First-principles data

According to Stillinger-Weber (force field), Cd6Se3Te2S [P31m] has an average volume per atom of 29.1 Å3/atom. According to HSE06 hybrid DFT, CaGeSeO6 [P312] has a single-crystal elastic constant C33 of 153.4 GPa, a single-crystal elastic constant C44 of 49.99 GPa, a Hill-averaged Poisson ratio of 0.271, a polycrystalline P-wave velocity of 6.940 km/s, an aggregate shear-wave velocity V_S of 3.890 km/s and a Debye temperature from elastic constants of 569.9 K. At the DFT (PBEsol) level, the hafnium vanadium nitride Hf2VN3 [Immm] shows an enthalpy of formation of -1.60 eV/atom. According to r2SCAN meta-GGA, Sn2Cd3ZnSr2Si2 [C2] (at the lattice parameters of Sr2ZnCd3Ge2Si2) has a ⟨d_NN⟩ of 2.725 angstrom and an average distance from the Sn site to its 5 nearest neighbors of 2.731 angstrom. According to MACE-MPA-0 (machine-learned potential), SrAg2GaSn intermetallic [C2] has an average volume per atom of 24.3 Å3/atom. At the HSE06 hybrid DFT level, CaLaCd2 intermetallic [Fm-3m] (at the lattice parameters of CaLaRh2) shows a calculated band gap of 0.00 eV. At the r2SCAN meta-GGA level, Au2CuAl intermetallic [P4/mmm] shows a mass density of 13.25 g/cm3, a ⟨d_NN⟩ of 2.704 angstrom, a lattice parameter a of 4.323 angstrom, a lattice constant c of 3.250 angstrom and an average distance from the Au site to its 12 nearest neighbors of 2.822 angstrom. At the DFT (PBEsol) level, Mn3FeAl4 intermetallic [P4/mmm] shows a minimum optical phonon frequency ω_min at the Γ point (imaginary modes negative) of 129.0 cm-1. According to DFT (PBEsol), the cesium silver bromide CsAg2Br3 [Immm] has a calculated band gap of 1.22 eV. According to SevenNet-l3i5 (machine-learned potential), ZrGeSb [P4/nmm] (ε_[001] = +2%, uniaxial) has a minimum optical phonon frequency ω_min at the Γ point (imaginary modes negative) of 52.82 cm-1. According to GLLB-SC, Sr2MgTe3 [P-3m1] has a CBM effective mass of 0.38 mₑ. At the AM05+U level, the barium nickel oxide BaNi4O8 [R-3m] shows a calculated band gap of 0.26 eV. According to r2SCAN meta-GGA, Y2Sc6N [Fm-3m] has an enthalpy of formation of -0.33 eV/atom. At the r2SCAN+SOC level, Ga2PSb [R3m] (+2.4% uniaxial strain along [0001]) shows a D(E) averaged from about 0.2 eV below to about 0.2 eV above E_F of 0.018 states/eV per atom. At the HSE06 hybrid DFT level, TiCu4Al3 [I4/mmm] (remark: doubtful: it relaxed to a cell whose proportions differ from the given one's by over 8%) shows a calculated band gap of 0.00 eV. At the DFT-LDA level, BaAu2 [P6/mmm] (remark: doubtful) shows an average v_F of 6.337 10⁵ m/s. According to HSE06 hybrid DFT, D019 GaFe3 [P6_3/mmc] (ε_[0001] = +0.8%, uniaxial) (remark: doubtful; without LO-TO splitting) has an ω_max(Γ) of 292 cm-1. According to MACE-MPA-0 (machine-learned potential), Al3BN2P2 [P3m1] (remark: without LO-TO splitting) has an ω_max(Γ) of 664 cm-1. According to HSE06 hybrid DFT, the calcium nickel nitride Ca2NiN2 [I4/mmm] has an enthalpy of formation of -0.76 eV/atom. At the HSE06 hybrid DFT level, MgSc2Au intermetallic [Fm-3m] shows a compression modulus of 80 GPa. At the WC level, SrMgTi2O6 [Fm-3m] (remark: doubtful: it includes the strain energy of another functional's geometry) shows an alloy formation enthalpy from the Pm-3m parent compounds SrTiO3 and MgTiO3 of 5.892 meV/atom. At the HSE06 hybrid DFT level, AgCs2GaF6 [P-3m1] (on the lattice of AgTl2GaF6) shows a calculated band gap of 5.36 eV. According to rSCAN, Mo3W5 intermetallic [C2] (at the lattice parameters of Nb3W5) has a D(E) averaged from about 0.2 eV below to about 0.2 eV above E_F of 0.481 states/eV per atom. According to SevenNet-0 (machine-learned potential), SnHg2SiSb4 [I-4] has an arithmetic mean of the Voigt and Reuss shear moduli of 7.59 GPa, a VRH-averaged elastic modulus E of 21.39 GPa, a single-crystal elastic constant C11 of 46.66 GPa, a single-crystal elastic constant C12 of 37.45 GPa, a single-crystal elastic constant C13 of 34.65 GPa and a single-crystal elastic constant C33 of 45.73 GPa. At the HSE06 hybrid DFT level, CrVNb4C2N4 [Cm] shows an enthalpy of formation of -0.68 eV/atom. At the MS1 level, Si3GeN4O2 [P1] shows an average volume per atom of 12.4 Å3/atom. At the r2SCAN meta-GGA level, LiPd2Au9 intermetallic [P-3m1] shows a D(E) averaged from about 0.4 eV below to about 0.4 eV above E_F of 0.307 states/eV per atom. At the r2SCAN meta-GGA level, Na2Y2S2TeSe [Amm2] shows an enthalpy of formation of -1.88 eV/atom. At the r2SCAN meta-GGA level, AcBr2I [Cmcm] shows an average volume per atom of 34.9 Å3/atom. At the TASK level, PbCa3Te2Br4 [Pm] shows a hole effective mass m_h* harmonically averaged over directions of 0.839 mₑ. According to DFT-LDA, alpha-lithia has a polycrystalline P-wave velocity of 9.599 km/s, an aggregate shear-wave velocity V_S of 6.029 km/s and a Debye temperature from elastic constants of 1001 K. According to DFT (PBEsol), Ta6Nb [R-3] has a single-crystal elastic constant C33 of 290.9 GPa, a single-crystal elastic constant C44 of 60.62 GPa, a Hill-averaged Poisson ratio of 0.358, a polycrystalline P-wave velocity of 4.274 km/s, an aggregate shear-wave velocity V_S of 2.007 km/s and a Debye temperature from elastic constants of 258.5 K.